V6MoAl (Pm-3), neutral Mo vacancy, 32-atom cell by DFT-r2SCAN -> mean radial shift ⟨Δr⟩ of the defect's first neighbours (negative if inward) -0.013 Å, maximum change in position of a host atom 0.038 Å
SnIn2Mg3O8 (Cm), neutral oxygen-site vacancy (site 5 of 8), 28-atom cell by DFT-r2SCAN -> mean radial shift ⟨Δr⟩ of the defect's first neighbours (negative if inward) 0.028 Å, maximum change in position of a host atom 0.229 Å
Ir9RuNb2 (P4/mmm), neutral ruthenium-site vacancy, 48-atom cell by DFT-r2SCAN -> mean radial shift ⟨Δr⟩ of the defect's first neighbours (negative if inward) 0.003 Å, maximum change in position of a host atom 0.071 Å
ZnPdZrMg (F-43m), neutral antisite zirconium on the magnesium sublattice, 32-atom cell by DFT-r2SCAN -> mean radial shift ⟨Δr⟩ of the defect's first neighbours (negative if inward) -0.031 Å, maximum change in position of a host atom 0.111 Å
In3AlAsSb3 (P3m1), neutral As-on-Sb antisite (site 1 of 3), 32-atom cell by DFT-r2SCAN -> mean radial shift ⟨Δr⟩ of the defect's first neighbours (negative if inward) -0.122 Å, maximum change in position of a host atom 0.182 Å
Ni8PtFe3 (P2/m), neutral nickel-site vacancy (site 5 of 5), 24-atom cell by DFT-r2SCAN -> mean radial shift ⟨Δr⟩ of the defect's first neighbours (negative if inward) -0.019 Å, maximum change in position of a host atom 0.072 Å
ScCuIn (P63/mmc), neutral Cu vacancy, 36-atom cell by DFT-r2SCAN -> mean radial shift ⟨Δr⟩ of the defect's first neighbours (negative if inward) -0.105 Å, maximum change in position of a host atom 0.197 Å
AsNbO4 (P-1), neutral antisite niobium on the arsenic sublattice, 36-atom cell by r2SCAN+D3(BJ) -> mean radial shift ⟨Δr⟩ of the defect's first neighbours (negative if inward) -0.071 Å, maximum change in position of a host atom 1.169 Å
CoPS (Pmn2_1), neutral phosphorus-site vacancy, 24-atom cell by DFT-r2SCAN -> mean radial shift ⟨Δr⟩ of the defect's first neighbours (negative if inward) 0.025 Å, maximum change in position of a host atom 0.160 Å
Ca2SeTe (P4/mmm), neutral antisite tellurium on the selenium sublattice, 32-atom cell by DFT-r2SCAN -> mean radial shift ⟨Δr⟩ of the defect's first neighbours (negative if inward) 0.098 Å, maximum change in position of a host atom 0.103 Å
Ge11Si (P31m), neutral germanium-site vacancy (site 2 of 5), 72-atom cell by DFT-r2SCAN -> mean radial shift ⟨Δr⟩ of the defect's first neighbours (negative if inward) -0.289 Å, maximum change in position of a host atom 0.306 Å
Cu2PdY3 (P4/mmm), neutral copper-site vacancy, 24-atom cell by DFT-r2SCAN -> mean radial shift ⟨Δr⟩ of the defect's first neighbours (negative if inward) -0.001 Å, maximum change in position of a host atom 0.044 Å
Zn3La2Mg3 (R3m), neutral antisite lanthanum on the magnesium sublattice (next to 4 La, 4 Mg and 6 Zn), 32-atom cell by DFT-r2SCAN -> mean radial shift ⟨Δr⟩ of the defect's first neighbours (negative if inward) 0.035 Å, maximum change in position of a host atom 0.150 Å
FeHfGe (P4/nmm), neutral antisite iron on the germanium sublattice, 24-atom cell by DFT-r2SCAN -> mean radial shift ⟨Δr⟩ of the defect's first neighbours (negative if inward) 0.035 Å, maximum change in position of a host atom 0.390 Å
Pd3RhCa4 (P4/mmm), neutral palladium-site vacancy (site 3 of 3), 32-atom cell by DFT-r2SCAN -> mean radial shift ⟨Δr⟩ of the defect's first neighbours (negative if inward) 0.020 Å, maximum change in position of a host atom 0.025 Å
Al2Cu3Ni3 (R3m), neutral antisite aluminum on the copper sublattice (next to 4 Al, 1 Cu and 3 Ni), 32-atom cell by DFT-r2SCAN -> mean radial shift ⟨Δr⟩ of the defect's first neighbours (negative if inward) 0.033 Å, maximum change in position of a host atom 0.326 Å
MgK2C2O6 (R-3m), neutral magnesium-site vacancy, 44-atom cell by DFT-r2SCAN -> mean radial shift ⟨Δr⟩ of the defect's first neighbours (negative if inward) 0.303 Å, maximum change in position of a host atom 0.344 Å
Ga6Co5Mn (Immm), neutral gallium-site vacancy (14-fold site), 24-atom cell by DFT-PBEsol -> mean radial shift ⟨Δr⟩ of the defect's first neighbours (negative if inward) -0.021 Å, maximum change in position of a host atom 0.154 Å
Zn2Cu7Sc3 (C2/m), neutral scandium-site vacancy (16-fold site), 36-atom cell by DFT-r2SCAN -> mean radial shift ⟨Δr⟩ of the defect's first neighbours (negative if inward) -0.040 Å, maximum change in position of a host atom 0.380 Å
CoNi3Cu4 (Cmm2), neutral Co vacancy, 32-atom cell by DFT-r2SCAN -> mean radial shift ⟨Δr⟩ of the defect's first neighbours (negative if inward) -0.027 Å, maximum change in position of a host atom 0.136 Å
PtSeTe (P-3m1), neutral platinum-site vacancy (next to 3 Se and 3 Te), 36-atom cell by r2SCAN+D3(BJ) -> mean radial shift ⟨Δr⟩ of the defect's first neighbours (negative if inward) 0.055 Å, maximum change in position of a host atom 0.138 Å
AlPt2LaSi (P4/nmm), neutral antisite aluminum on the platinum sublattice (5-fold site), 40-atom cell by DFT-r2SCAN -> mean radial shift ⟨Δr⟩ of the defect's first neighbours (negative if inward) 0.074 Å, maximum change in position of a host atom 0.163 Å
OsFrF6 (R-3), neutral fluorine-site vacancy, 24-atom cell by DFT-PBEsol -> mean radial shift ⟨Δr⟩ of the defect's first neighbours (negative if inward) -0.039 Å, maximum change in position of a host atom 0.202 Å
double perovskite FeCa2SbO6, neutral calcium-site vacancy, 40-atom cell by DFT-HSE06 (remark: not the ground state) -> mean radial shift ⟨Δr⟩ of the defect's first neighbours (negative if inward) 0.143 Å, maximum change in position of a host atom 0.224 Å